Calculated properties

## NiCoGeSi (space group Pmc2_1, orthorhombic), (010)-oriented surface, film thickness 17.5 Å
DFT (LDA) results
average DOS within approximately ±0.2 eV of the Fermi level: 0.352 states/eV per atom

## Al4CuRu (space group I422, tetragonal), (100)-oriented surface, film thickness 12.0 Å
DFT (PBE) results
average DOS within approximately ±0.2 eV of the Fermi level: 0.515 states/eV per atom

## NiPt2Co (space group Pmmm, orthorhombic), (110)-oriented surface, film thickness 4.4 Å
DFT (PBE) results
average DOS within approximately ±0.2 eV of the Fermi level: 1.550 states/eV per atom
DOS spin polarization near EF: -61.73 %
maximum site-projected spin moment: 2.157 Bohr magnetons

## L12 AgAu3 (space group Pm-3m, cubic), (111)-oriented surface, film thickness 7.0 Å
DFT (PBEsol) results
average DOS within approximately ±0.2 eV of the Fermi level: 0.465 states/eV per atom

## Ge3C (space group P3m1), (11-20) surface, 5.4 Å film
DFT (PBEsol) results
remark: doubtful
average DOS within approximately ±0.2 eV of the Fermi level: 0.240 states/eV per atom

## ZrTe2 (zirconium ditelluride) (space group P-3m1, trigonal), two-dimensional structure, 2-layer
WC results
average DOS within approximately ±0.2 eV of the Fermi level: 0.323 states/eV per atom

## NbPS (space group Immm, orthorhombic), (001)-oriented surface, film thickness 18.0 Å
DFT (LDA) results
average DOS within approximately ±0.2 eV of the Fermi level: 0.434 states/eV per atom

## RhRe, (110) slab, approx. thickness: 10 Å, orientation: {100} (parent cubic basis), substitution: Cu for outermost Rh
DFT (PBE) results
average DOS within approximately ±0.2 eV of the Fermi level: 1.165 states/eV per atom